LiAl3O(BO4)(BO3) (space group P21/m); r2SCAN meta-GGA; electronic dielectric permittivity ε_el (r2SCAN meta-GGA) 2.90
NaTaO3 (space group R-3, #148); r2SCAN meta-GGA; electronic dielectric permittivity ε_el (r2SCAN meta-GGA) 3.50